| compound | symmetry | method | remark | E − E(Fmm2 order, 100% unlike pairs) [meV per atom] |
|---|---|---|---|---|
| Ba8Cu3Au3Zn2 | P1 | DFT-HSE06 | doubtful: it includes the strain energy of another functional's geometry | 3.639 |